Calculated properties

Formula; System; Functional; Length of the shortest adsorbate-to-surface Br-Ru bond [Å]
HBr adsorbed on bare RuO2(110); coverage 0.85 per nm², reacted: split into Br (on Ru) and H (on O), 1 Br-H bond opened; rev-vdW-DF2; 2.49